Simulation summary

When the barium iron titanium oxide Ba4FeTi2O10 (Cmce, #64) (absolute temperature 300 K) is calculated with r2SCAN+U, the κ_L along a is 2.2 W/mK, the lattice thermal conductivity along the b axis is 1.4 W/mK and the c-axis lattice thermal conductivity is 2.1 W/mK.